Calculated properties

rutile SnO₂, pair made of N replacing O and In replacing Sn, charge +3, spin 1/2, about C1 symmetry, nucleus: Sn with 6 O at 2.00 to 2.24 Å, 3.16 Å from the atom with the most spin | PBEsol on HSE06 geometries (remark: the isotropic part lacks core polarization) | isotropic ¹¹⁹Sn hyperfine coupling a -374 MHz | axial ¹¹⁹Sn hyperfine coupling b (A∥ = a + 2b) -19.4 MHz